compound & space group & theory & K0 [GPa] \\
\hline
ordered W0.4Mo0.6N & No. 187 & PET-MAD-S 1.6 (machine-learned potential) & 297 \\